DFT results

Calculations on Zr_i in Si (charge 0, spin 1, about C3v symmetry, nucleus: Si with 4 Si at 2.31 to 2.35 Å, 4.84 Å from the atom with the most spin, mean of 3 alike) with HSE (remark: the ground state is unsure; not fully relaxed; the isotropic part lacks core polarization) yield an eigenvalue of A(²⁹Si) closest to zero of -14.3 MHz, a ²⁹Si hyperfine parameter A2 (principal values ordered by magnitude) of -14.4 MHz and a ²⁹Si A-tensor eigenvalue of greatest magnitude of -16.0 MHz.